According to DFT (PBEsol), an ultrathin sheet of MnP2GeTe6 has a vacuum work function of 4.4 eV.
At the DFT (PBE) level, an ultrathin sheet of Ga2Ge2S5 shows a vacuum work function of 5.4 eV.
At the RPBE+SOC level, an ultrathin sheet of AsNbSe4 (at the lattice parameters of AsNbS4) (remark: doubtful) shows a vacuum work function of 4.9 eV.
At the r²SCAN+rVV10 level, an ultrathin sheet of tungsten rhenium selenide (WReSe4) (both in-plane lattice constants changed by +2.4%) shows a vacuum work function of 5.0 eV.
At the hybrid DFT (HSE06) level, an ultrathin sheet of C (remark: doubtful) shows a vacuum work function of 4.3 eV.
According to DFT (r2SCAN), a sheet of Ge2S2TeSe (+0.8% biaxial strain in its plane) (remark: doubtful) has a vacuum work function of 4.9 eV.
According to rev-vdW-DF2, an ultrathin sheet of palladium niobium sulfide (PdNb2S6) (both in-plane lattice constants changed by +1%) has a vacuum work function of 5.8 eV.
At the DFT (PBEsol) level, an ultrathin sheet of tungsten molybdenum telluride (WMoTe4) (both in-plane lattice constants changed by +1%) shows a vacuum work function of 4.5 eV.
According to PW91, an ultrathin sheet of Ca2FeO3Cl (both in-plane lattice constants changed by -1%) has a vacuum work function of 4.7 eV.
At the revPBE level, an ultrathin sheet of Fe2SbPSe6 (both in-plane lattice constants changed by +3%) (remark: doubtful) shows a vacuum work function of 4.3 eV.
At the DFT (PBE) level, a sheet of Ni2PClBr2 (+3% uniaxial strain in its plane, at right angles to a shortest lattice vector) (remark: doubtful) shows a vacuum work function of 5.6 eV.
At the DFT-LDA level, a sheet of NbS2 (+3% uniaxial strain in its plane, at right angles to a shortest lattice vector, other dimensions held) shows a vacuum work function of 6.4 eV.
At the PW91 level, an ultrathin sheet of Zn2NF (remark: doubtful) shows a vacuum work function of 3.8 eV.
According to DFT (PBEsol), an ultrathin sheet of TaNbTe2Se2 has a vacuum work function of 5.2 eV.
According to RPBE, an ultrathin sheet of niobium tungsten telluride (NbWTe4) has a vacuum work function of 4.8 eV.
According to DFT (r2SCAN), an ultrathin sheet of vanadium selenide (VSe2) has a vacuum work function of 5.2 eV.
According to DFT (PBE), an ultrathin sheet of ZnFePBr (remark: not the ground state; doubtful) has a vacuum work function of 5.4 eV.
According to DFT (PBEsol), an ultrathin sheet of tungsten tantalum telluride (WTaTe4) has a vacuum work function of 4.8 eV.
According to DFT (PBE), a sheet of TiOCl has a vacuum work function of 5.3 eV.
According to DFT (PBE), a sheet of CoNbS4 has a vacuum work function of 5.2 eV.
At the DFT (PBEsol) level, a sheet of TaSnSe4 (+1% biaxial strain in its plane) shows a vacuum work function of 5.4 eV.
According to r²SCAN+rVV10, an ultrathin sheet of TiSnS3Se (both in-plane lattice constants changed by +3%) has a vacuum work function of 6.3 eV.
At the DFT (PBE) level, a sheet of TiS2 (remark: doubtful) shows a vacuum work function of 5.7 eV.
At the DFT (PBEsol) level, an ultrathin sheet of tantalum titanium sulfide (TaTiS4) shows a vacuum work function of 6.0 eV.